Compound & Case & Method & Remark & Reaction energy (from the separated reactants to the product, at the best site found) [eV] \\
\hline
(101) surface of α-cristobalite SiO₂ with 4.9 fluorine atoms per square nanometer & etch step (*O)3SiF + ClF3(g) → (*O)2SiF2 + *OClF2 (ClF3 breaking the Si-O back bond), 1.63 nm² cell & rev-vdW-DF2//r2SCAN+rVV10 & not checked against measurements & -0.08 \\